paracelsian-type SrGa2Si2O8 by r2SCAN meta-GGA → B_0 77 GPa
chalcopyrite AgInS2 (I-42d) by PBE0 → net magnetic moment μ 0.00 Bohr magnetons per atom